- interstitial H beneath the TiN(100) surface, 7 H adatoms per cell (9.8 nm⁻²), the most weakly bound one moved to its preferred site between 2.15 and 4.3 Å deep while the rest remain adsorbed: rev-vdW-DF2 (remark: this method missed its lab check on pure metals; reference state: metastable, as a structure with two adatoms bonded lies lower) energy relative to H on the surface 1.91 eV